Simulation summary

crystal	symmetry	case	functional	remark	result
Mo(110), with half a layer of O in threefold hollows (2×1)	-	Hf atom (bonded to 4 O, and to 2 O of the surface) of intact adsorbed Hf(OMe)4, coverage 0.89 per nm²	RPBE ΔSCF on r2SCAN+rVV10 geometries	not checked against measurements; less sure for a transition metal in a compound	core-level Hf 4f7/2 binding-energy shift (relative to Hf bonded to 4 O in gaseous Hf(OMe)4, after adding the adsorbate-free surface's work function) -0.26 eV
the aqueous oxidation of the In-As bond of In(OH)2(H2O)-AsH2 (a cluster model of InAs) by H2O2	-	3 further explicit waters, etchant at 1 mol/L, an alternative to the lowest path found, multistep oxidation	ωB97M-V/C-PCM//B3LYP-D4	this method missed its lab check; probably too high, as this functional overestimates saddles with a long O-O bond; the metal has fewer neighbors than in many solids, so may react far more easily than its film; the metal may hold too few waters; ωB97M-V's barriers on metals are below measured ones	activation free energy at 25 °C (largest rise from the reactants or any earlier minimum) 139.7 kJ mol⁻¹
c-CH2CH2CH2CH2CH2 on HfN(100) with mixed Hf/N termination	-	-	detailed balance with unit sticking on r2SCAN+rVV10//rev-vdW-DF2	the same calculation in rev-vdW-DF2 missed its lab check on binding energies; the program warned about an electronic state	log10 of the desorption rate constant in s⁻¹ at 200 °C 9.8; log10 of the desorption rate constant in s⁻¹ at 300 °C 10.8; log10 of the desorption rate constant in s⁻¹ at 400 °C 11.5
CH3F adsorbate on Ru(0001)	-	-	detailed balance with unit sticking on r2SCAN+rVV10//rev-vdW-DF2	the same calculation in rev-vdW-DF2 missed its lab check on binding energies	log10 of the desorption rate constant in s⁻¹ at 200 °C 10.6; log10 of the desorption rate constant in s⁻¹ at 300 °C 11.2; log10 of the desorption rate constant in s⁻¹ at 400 °C 11.5
molybdenum on the boron site in freestanding monolayer h-BN	-	-	rev-vdW-DF2	depends on the cell's size; a lower bound, as the guest's own compounds aren't counted; not checked against measurements	formation energy at q = 0 under boron-rich conditions with body-centered cubic molybdenum as the Mo source 7.02 eV; formation energy at q = 0 under nitrogen-rich conditions with body-centered cubic molybdenum as the Mo source 4.47 eV
reaction Al(EtCp)(CH3)* → Al(EtCp)* + CH3* on Al-terminated RuAl(100)	-	-	optB88-vdW//rev-vdW-DF2	the same calculation in rev-vdW-DF2 missed its lab check	reaction barrier measured from the adsorbed reactant 1.29 eV
hydroxylated monoclinic HfO2(001), with 7.6 bridging OH per nm²	-	reaction O-H* + AlMe3 → O-AlMe2* + CH4 (first ligand exchange), cell area 1.06 nm²	RPBE//r2SCAN+rVV10	r2SCAN+rVV10 missed its lab check on barriers	activation energy E_a measured from the adsorbed state 0.29 eV; relative energy of the TS (separated reactants = 0) 0.04 eV; reverse activation energy relative to the adsorbed products 1.75 eV
Ir_2 on the (101) surface of α-cristobalite SiO2 bearing 4.9 Cl atoms per nm²	-	-	r2SCAN+rVV10	this method missed its lab check; reactions weren't searched for, so a lower one may exist	energy of the configuration with broken surface bonds relative to the lowest-energy intact one -2.67 eV
the gas-phase addition MoO2Br2 + NH3 → Mo(NH2O)(OH)Br2	-	-	r2SCAN-D4//ωB97X-D3(BJ)	not checked against measurements	reaction enthalpy ΔH_r (298 K) 217.3 kJ mol⁻¹
gaseous WO2Et2	-	name: diethyldioxotungsten	ωB97X-D3(BJ)	-	W partial atomic charge (Hirshfeld) 0.77 e; Hirshfeld net atomic charge on each oxygen -0.35 e; Hirshfeld group charge per CH2CH3 unit -0.04 e
1.0×10²¹ cm⁻³ Al-doped SiC (polytype 4H, P63mc, C-site dopant fraction 2.08%)	-	neutral impurity under periodic boundary conditions, hexagonal-layer site surrounded by 4 Si, site-symmetry group 3m, cell held at the undoped r2SCAN lattice, without spin-orbit coupling	HSE06 on r2SCAN geometries	not checked against measurements; another form is close in energy, and other methods may prefer it; the valence band edge is ill-defined	theoretical mean energy of the second-lowest minority-spin impurity band in the gap (above the valence band edge) 1.56 eV; theoretical bottom of the second-lowest minority-spin impurity band in the gap (above the valence band edge) 1.48 eV; theoretical top of the second-lowest minority-spin impurity band in the gap (above the valence band edge) 1.64 eV; filling of the second-lowest minority-spin impurity band in the gap 50 %; share on Al of the second-lowest minority-spin impurity band in the gap 21 %; 2nd-lowest minority-spin in-gap IB weight on Al's neighbors 32 %
gas-phase reaction Ga(NHMe)3 → Ga(NHMe)2 + NHMe	-	-	a collision-limit estimate on ωB97M-V//PBE0-D3(BJ)	not checked against measurements	log10 of the upper-bound first-order rate constant (s⁻¹) in the high-pressure limit at 200 °C -18.2; log10 of the upper-bound first-order rate constant (s⁻¹) in the high-pressure limit at 300 °C -11.6; log10 of the upper-bound first-order rate constant (s⁻¹) in the high-pressure limit at 400 °C -7.0
clean AlN (10-10)	-	reaction SiH4(g) → SiH3* + H* (dissociative adsorption; SiH3 goes to the N atom and H to the Al atom) at two bonded surface atoms (bare Al and bare N), 1.23 nm² supercell	ωB97M-V//r2SCAN+rVV10	r2SCAN+rVV10 missed its lab check on barriers	E_a from the adsorbed state 0.05 eV; saddle-point energy relative to the separated reactants -0.50 eV; reverse barrier height E_b,rev 2.12 eV
alpha-Al2O3	R-3c	C on Al's site next to a vacancy of Al, charge +1, spin 3/2, about C1 symmetry, nucleus: C with 3 O at 1.28 to 1.29 Å, part of the defect, 6.51 Å from the atom with the most spin	DD-PBE0 on HSE06 geometries	a state with opposed spins is lower; the ground state is unsure	isotropic ¹³C hyperfine coupling constant 0.03 MHz; anisotropic ¹³C HFC A_aniso (A∥ = A_iso + 2A_aniso) 0.30 MHz; site spin magnetisation (Voronoi-cell integration) 0.000 electrons
carbon-bridged OSG (SiCOH) with bridging CH2:O = 1:3 (model Si32C16O48H32)	-	one CH4 molecule, at the minimum-energy site of one simulation cell, centre 2.69 Å from the closest atom of the guest-free glass, closest contact H···H = 2.36 Å	rev-vdW-DF2 on r2SCAN+rVV10 geometries	not checked against measurements; the glass is a bond-switching model	energy of solution from the gas phase (negative if energetically favourable) -0.33 eV
amorphous oxide with a metal composition of In:Ga:Zn = 4:2:3	-	O atom (neighbours Ga at 1.85 Å (which has 4 O), Zn at 2.09 Å (5 O), In at 2.11 Å (6 O), Ga at 2.32 Å (5 O)), pristine structure from quench run 1, 1 eV line broadening, absolute energy scale set by the measured peak of ZnO	r2SCAN with a full core hole	not checked against measurements; a learned potential made the glass	X-ray absorption cross-section σ at O K-edge peak 1 of 2 1.07 Mb; O K-edge XANES peak height (absolute cross section, 2nd of 2 peaks) 0.72 Mb
amorphous In-Ga-Zn oxide (In:Ga:Zn = 10:1:1)	-	O atom (bonded to 4 In; 3.16 Å from the defect) at an O vacancy holding two H (charge +2; as one H on metal and a hydroxyl; the missing O was bonded to 3 In and 1 Zn; nearest metals In at 1.9 Å, In at 2.3 Å, Zn at 2.6 Å, In at 2.8 Å and In at 3.4 Å)	HSE06 on r2SCAN geometries	such values missed their lab check; a learned potential made the glass	¹⁷O quadrupole coupling constant (C_Q) -1.33 MHz
single K atom inserted into an amorphous SiCN:H network with 39 at.% H	-	charge state q = +1, lowest-energy site per supercell, averaged over supercells	DFT (r2SCAN)	this method missed its lab check; the glass is a bond-switching model	distance from K to its nearest neighbor 2.59 angstrom
Si3H8* → SiH3SiHSiH3* + H* on the Si-terminated NbSi2(10-12) surface	-	-	harmonic transition-state theory on r2SCAN+rVV10//rev-vdW-DF2	the same calculation in rev-vdW-DF2 missed its lab check on barriers; it probably has a faster way to split	log10(k_f/s⁻¹) at 200 °C 11.9; log10(k_f/s⁻¹) at 300 °C 12.2; log10(k_f/s⁻¹) at 400 °C 12.3; log₁₀(k_−1/s⁻¹), reverse step, per site with θ = 1 for each reacting adsorbate, T = 300 °C 3.9; log10 of the reactive sticking probability at 300 °C 0.0
BuOH adsorbed on bare β-Mo2N(001)	-	coverage 0.69 × 10¹⁴ cm⁻², molecular state	r2SCAN+rVV10	the surface is metastable, as it has a lower form	shortest adsorbate–surface O–Mo distance 2.27 angstrom; largest adsorption-induced change in C-O bond length 0.023 angstrom; largest adsorption-induced change in C-H bond length 0.013 angstrom
monoclinic (P21/c) Hf0.5Zr0.5O2 with Ga on 6.25% of the cation sites and compensating vacancies on 1.56% of the O sites	-	clamped to the polar phase's (001) plane at -2% biaxial strain, in its own lowest orientation, one quasi-random Hf15Zr15Ga2O63 cell	DFT (r2SCAN)	not checked against measurements	shortest pseudocubic lattice parameter 4.937 angstrom; intermediate pseudo-cubic cell parameter 5.158 angstrom; longest pseudocubic lattice parameter 5.372 angstrom
atomic cobalt adsorbed as a layer on Si-terminated CoSi2(111)	-	supercell area of 1.12 nm²	rev-vdW-DF2	the surface itself rearranges; at best metastable in rev-vdW-DF2; lies above a mixture of thinner and denser layers in rev-vdW-DF2	Φ at 13.5 adsorbates per nm² 4.69 eV; mean Bader partial charge summed over each adsorbate, at 13.5 adsorbates per square nanometer -0.33 e; Φ at 16.1 adsorbates per nm² 4.66 eV; mean Bader partial charge summed over each adsorbate, at 16.1 adsorbates per square nanometer -0.26 e; Φ at 21.5 adsorbates per nm² 4.93 eV; mean Bader partial charge summed over each adsorbate, at 21.5 adsorbates per square nanometer -0.15 e
3C-SiC	F-43m	Zn on C's site, charge +4, Zn relaxed off the site, like an interstitial beside a vacancy, no free-carrier scattering, 1e20 defects/cm³	HSE06 (partly with r2SCAN force constants) + T-matrix and Boltzmann transport	the same calculation in r2SCAN missed its lab check on dopants that give free carriers; from a small supercell, whose images affect the defect strongly	average phonon-defect scattering rate at 2 THz due to the mass difference only 0.27 ns⁻¹; average phonon-defect scattering rate at 3 THz due to the mass difference only 1.7 ns⁻¹; average phonon-defect scattering rate at 4 THz due to the mass difference only 7.8 ns⁻¹; average phonon-defect scattering rate at 6 THz due to the mass difference only 120 ns⁻¹; average phonon-defect scattering rate at 8 THz due to the mass difference only 120 ns⁻¹; average phonon-defect scattering rate at 12 THz due to the mass difference only 53 ns⁻¹
short-circuited TaN(111)/wz-Al0.67Sc0.33N(0001)/TaN(111) heterostructure with each electrode terminated by its Ta plane	-	ferroelectric: 8 cation layers, single domain, ordering: zigzag minority-cation chains, electrodes: rock-salt TaN strained to the ferroelectric, interfaces: abrupt	r2SCAN+rVV10	not checked against measurements; the electrode is strained by up to 5.4%; a band edge is near the Fermi level in r2SCAN+rVV10, so carriers may spill into the film	out-of-plane polarization at the film center normalized to the bulk value 95 %
Al(CH3)ClF* → AlClF* + CH3* step on the Al-terminated (110) facet of γ-TiAl	-	-	RPBE//rev-vdW-DF2	this method puts whole depositions too far uphill	reaction energy with each species adsorbed separately 0.32 eV
the aqueous cleavage of the Si-C bond of Si(OH)3-CH2OH (a cluster model of a low-k film, as made or after a plasma) by OH⁻	-	3 further explicit waters, etchant at 1 mol/L, associative path	LC-ωPBE-D3(BJ)/SMD//B3LYP-D4	this method missed its lab check	activation free energy at 25 °C (largest rise from the reactants or any earlier minimum) 121.3 kJ mol⁻¹; log₁₀(k_TST/s⁻¹) per bond (25 °C, [etchant] = 1 M) -8.5
pristine monoclinic ZrO2(-111)	-	etch step CH2F2(g) → CH2F (on 1 O) + F (on 1 Zr) (CH2F2 breaking its C-F bond), cell area 1.33 nm²	r2SCAN+rVV10	-	change in outward dipole moment per cell from the initial surface to the adsorbed products -0.16 e Å
the gas-phase dissociative ionization e⁻ + WOF4(OMe2) → WOF4⁺ + Me2O + 2 e⁻	-	-	B2GP-PLYP-D3(BJ)//ωB97X-D3(BJ)	not checked against measurements	0 K thermochemical limit for the reaction 14.07 eV
Si3H8 dissociation into SiH3SiH2 and SiH3 on the Si-terminated (011) surface of MnP-type RhSi (lattice axes b < a < c)	-	-	r2SCAN+rVV10//rev-vdW-DF2	not checked against measurements; an adsorbate has partly split	reaction energy with each species adsorbed separately -1.83 eV
an adlayer of atomic Si on Ni-terminated δ-Ni2Si(100) (axes b < a < c)	-	1.05 nm² cell	rev-vdW-DF2	-	Φ at 1.0 adsorbates per nm² 5.02 eV; mean Bader partial charge summed over each adsorbate, at 1.0 adsorbates per square nanometer 0.18 e; Φ at 3.8 adsorbates per nm² 5.05 eV; mean Bader partial charge summed over each adsorbate, at 3.8 adsorbates per square nanometer 0.22 e; Φ at 7.6 adsorbates per nm² 4.84 eV; mean Bader partial charge summed over each adsorbate, at 7.6 adsorbates per square nanometer 0.27 e
[In(C2H8N2)(H2O)4]3+ in water	-	octahedral, singlet, ligand bound by 2 amine N; ligand, in any protonation state: ethylenediamine	ωB97M-V/SMD//B3LYP-D4 with no outer waters	-	highest occupied MO energy -11.427 eV; lowest virtual orbital energy ε_L (possibly a diffuse state) -0.068 eV; implicit-solvent free energy of solvation -1839.3 kJ mol⁻¹; μ (center-of-mass origin) 5.47 D
hydroxyl-terminated bixbyite In2O3(111) with 3.4 bridging OH groups per square nanometer	-	adsorbed product of the step O-H* + MoO2Cl2 → O-MoO2Cl* + HCl, surface coverage 0.56 nm⁻²	r2SCAN on r2SCAN+rVV10 geometries	the product may have lower forms	change in vacuum level on adsorption (after minus before) 0.28 eV